First-principles data

Q: What does LAK on r2SCAN geometries give for zinc-blende SiC (3C, F-43m) with 3.7% As substitution on the Si sublattice (1.8×10²¹ dopants/cm³) (neutral dopants on a regular lattice, r2SCAN cell of the dopant-free crystal, SOC off) (remark: not checked against measurements)?
A: The v_doped/v_undoped (band velocity at the Fermi surface, supercell folding corrected) is 0.99, the spectral weight of the unfolded band at the Fermi surface is 99 %, the As contribution to the band at the Fermi level is 5.1 % and the host band weight on the substitution site before doping (at the Fermi surface) is 2.6 %.

Q: What does HSE06-D3(BJ)//r2SCAN+rVV10 with a ωB97M-V cluster correction give for the reaction SnCl2(g) → SnCl2* (addition to dangling bonds; the Sn atom bridges the two sites) at two bonded surface atoms (bare Si and bare Si) on otherwise H-passivated Si(110) surface (lateral cell area of 1.25 nm²) (remark: not checked against measurements; one of the step's bonds has already formed)?
A: The adsorption energy of the reactant before it reacts (negative values mean binding) is -1.00 eV.

Task: estimate the r2SCAN+rVV10 result for the reaction In* + 3 F* + 3 C2H6(g) → In vacancy + In(C2H5)3(g) + 3 HF(g) at a top In atom (originally bonded to 6 F) on (01-12) surface of InF3 (A = 1.17 nm² per surface cell) (remark: this method missed its lab check on which materials etch).
Answer: net reaction energy per atom removed 8.03 eV

Task: estimate the scalar-relativistic r2SCAN result for a single gas-phase pair of neutral C and Sn atoms (different orbitals for different spins, lowest state found).
Answer: expectation value of S² at a separation of 1.6 Å 2.02 and expectation value of S² at a separation of 1.8 Å 2.06

Q: What does r2SCAN on r2SCAN+rVV10 geometries give for a C atom (in C4H12NOSi; bonded to 3 H and N; one of 2 alike) of the adsorbed product of the step O-SiMe2(NMe2)* + N2O → O-SiMe(NMe2)(OMe)* + N2 (earlier: SiMe2(NMe2)2 binds at O-H and loses NMe2 as HNMe2) on silanol-terminated SiO2 (α-cristobalite, (101) face) with 4.9 single ≡Si–OH sites per nm² (surface coverage 0.61 nm⁻²) (remark: the product may have lower forms)?
A: The C Bader charge (ground state) is 0.33 e, the Bader charge of C with the core hole (hole charge included) is -0.78 e, the core-hole-induced increase in the adsorbate's Bader electron count (overestimates CT) is 0.07 and the range (max − min) of C 1s shifts over like atoms in the initial-state approximation is 0.23 eV.

Task: estimate the r2SCAN result for an O atom (bonded to 2 In and 1 Zn; 3.66 Å from the defect) at an O vacancy holding one H (charge +1; as H on metal; the missing O was bonded to 1 In and 3 Zn; nearest metals Zn at 2.0 Å, Zn at 2.1 Å, Zn at 2.4 Å, In at 2.5 Å and In at 3.0 Å) in amorphous In-Ga-Zn oxide (In:Ga:Zn = 3:1:1) (remark: such values missed their lab check; a learned potential made the glass).
Answer: ¹⁷O quadrupole coupling constant (C_Q) 4.71 MHz and η (EFG) 0.83

Q: What does rev-vdW-DF2 give for SiF3I adsorbed on Si-terminated tetragonal MoSi2(112)?
A: The ΔZPE of adsorption is 0.02 eV, the net adsorbate charge (Bader partitioning of the electron density) is -0.04 e, the adsorption-induced work function shift Δφ for a surface area of 1.24 nm² per adsorbate is 0.09 eV and the harmonic ν_max of the adsorbate is 942 cm-1.

Q: What does transition-state theory on optB88-vdW//r2SCAN+rVV10 give for the reaction Ru(tmm)(CO)3 → Ru(tmm)(CO)2* + CO* (Ru(tmm)(CO)3 = tricarbonyl(trimethylenemethane)ruthenium) at a full inhibitor layer of acetylacetone (enol) (bound by Hacac → C5H7O2* + ½ H2; 2.4 per nm²), less one molecule per cell, on clean Pt(111) (cell footprint 1.67 nm², gas pressure set to 10 Pa) (remark: not checked against measurements; the product can fall back, so it assumes a further step that takes 1 s; with estimated vibrations)?
A: The common logarithm of the net per-site reaction rate in s⁻¹ at 150 °C, competition from other reactions ignored is -2.5, the common logarithm of the net per-site reaction rate in s⁻¹ at 250 °C, competition from other reactions ignored is -1.7 and the common logarithm of the net per-site reaction rate in s⁻¹ at 350 °C, competition from other reactions ignored is -1.2.

Q: What does r2SCAN give for an O atom (bonded to 3 Ga; 1.63 Å from the defect) at interstitial H (charge -1; as a hydroxyl; nearest metals Ga at 2.4 Å, Zn at 2.4 Å, Ga at 2.7 Å, Ga at 2.9 Å and Ga at 2.9 Å) in amorphous Ga-Zn oxide (Ga:Zn = 2:1) (remark: not checked against measurements; a learned potential made the glass; metals trap two of the electrons, and in HSE06 such forms are almost never as stable as charge +1; includes a lasting rearrangement of the glass; without the cell's charged background, about 0.2 eV higher per unit of positive charge; with the core hole its sign may differ)?
A: The initial-state oxygen 1s core-electron binding energy minus its mean value in the film without defects is 0.10 eV and the initial-state chemical shift of the O 1s XPS binding energy from the same atom's defect-free value is 0.00 eV.

Q: What does scalar-relativistic LDA give for an isolated pair of neutral Zn and Kr atoms (lowest electronic state found, relative to the separate atoms) (remark: not checked against measurements)?
A: The pair potential V(r) at r = 0.25 Å is 10928.0 eV, the pair potential V(r) at r = 0.3 Å is 7129.5 eV, the pair potential V(r) at r = 0.35 Å is 4727.1 eV, the pair potential V(r) at r = 0.4 Å is 3287.0 eV, the pair potential V(r) at r = 0.45 Å is 2359.6 eV and the pair potential V(r) at r = 0.5 Å is 1717.7 eV.

Q: What does HISS give for Se on C's site in 4H-SiC [P63mc] (on the hexagonal site of C, net spin 0 μB at charge +2 and 1 μB at charge +1) (remark: such barriers missed their lab check, and real ones can be far lower)?
A: The hole capture barrier Eb (classical, CCD, initial charge state q = +1) is 1.85 eV.

Task: estimate the r2SCAN-D4//ωB97X-D3(BJ) result for gaseous WCl3Br (name: bromotrichlorotungsten) (remark: the singlet is spin-contaminated, so the true gap is probably about twice this).
Answer: S–T gap E_singlet − E_triplet (without ZPVE) 0.37 eV

Task: estimate the r2SCAN result for an In atom (bonded to 6 O; 2.37 Å from the defect) at an O vacancy (charge +2; the missing O was bonded to 3 In and 1 Zn; nearest metals In at 1.8 Å, Zn at 2.2 Å, In at 2.4 Å, In at 2.6 Å and Zn at 3.3 Å) in amorphous InGaZnO4 cooled from the melt at 270 K/ps (remark: such values missed their lab check, which had only other elements; a learned potential made the glass; includes a lasting rearrangement of the glass).
Answer: nuclear quadrupole interaction constant C_Q(¹¹⁵In) 307 MHz and η (EFG) 0.46

Task: estimate the HSE06 at r2SCAN's lattice result for C on O's site next to C on O's site in bixbyite In2O3 [Ia-3] (charge +4, C1 symmetry, local vibrational mode: the 3rd highest of 6 found about its light atoms) (remark: its lab check passed, but had no case like this; further local modes may be missing).
Answer: harmonic vibrational wavenumber 1020 cm-1

Q: What does r2SCAN+rVV10 on r2SCAN geometries give for the Ga interstitial defect in hydrogenated a-C with 36 at.% H (EF − E_VBM = Eg/2) (remark: not checked against measurements; the glass is a bond-switching model; no lower charge was tried; charge or spin leaves the guest in some cells)?
A: The q of the most stable charge state is 0.00 e.

Q: What does r2SCAN give for an In atom (bonded to 6 O at 2.09 to 2.28 Å) in amorphous InGaO_x (In/Ga = 1/1) (defect-free quenched configuration #4) (remark: such values missed their lab check, which had only other elements; a learned potential made the glass)?
A: The nuclear quadrupole interaction constant C_Q(¹¹⁵In) is 228 MHz and the η (EFG) is 0.63.